We ran PET-OMat-S (machine-learned potential) on Sc3CoIn2 (P4/mmm) (+2.4% biaxial strain in the (110) plane, other dimensions held) and found that its strain energy is 12.47 meV atom⁻¹ and its half-trace of the in-plane stress tensor (compression negative) is 3.858 GPa.
We ran GGA-PBEsol on tetragonal NbRhPtAg (I-4m2) and found that its cell volume per atom is 15 Å³ per atom.